{"formula": "HgZn4Te5", "sg": "Imm2", "case": "(100) surface, 8.7 Å film", "xc": "r²SCAN+rVV10", "surface formation energy [J/m2]": 0.39}
{"formula": "tetragonal ScRhCu₂", "sg": "I4/mmm", "case": "(100) slab, thickness t = 3.7 Å", "xc": "PBEsol", "surface formation energy [J/m2]": 1.77}
{"formula": "tetragonal FeRhCo₂", "sg": "I-4m2", "case": "(100) slab, thickness t = 3.6 Å", "xc": "r²SCAN", "surface formation energy [J/m2]": 2.28}
{"formula": "cubic MnCu₂Ga", "sg": "Fm-3m", "case": "(110) slab, thickness t = 8.3 Å", "xc": "r²SCAN", "remark": "doubtful: it includes the strain energy of another functional's geometry", "surface formation energy [J/m2]": 1.33}